Cu substituting for Ni at the Σ5 (210)[001] symmetric tilt grain boundary in CsCl-type NiAl, 1.36 solute atoms per nm²
functional: r2SCAN meta-GGA
remark: not checked against measurements
segregation energy at the most favorable site relative to the corresponding bulk NiAl site, negative if segregating: -0.31 eV